Computed values

r²SCAN predicts that As substituting for Ge in Ta3GeN (Cmcm) (1 in 6) has a unit-cell parameter a of 3.326 Å, a b of 10.57 Å, a unit cell dimension c of 8.144 Å, a mean distance between the dopant and its 8 nearest neighbours of 2.686 Å and a relative change in mean atomic volume of 0.352 %.
r²SCAN predicts that the point defect Si_B in In3BN4 (P-43m) (1 in 8) has a unit-cell parameter a of 4.661 Å, a mean distance between the dopant and its 4 nearest neighbours of 1.772 Å and a relative change in mean atomic volume of 1.294 %.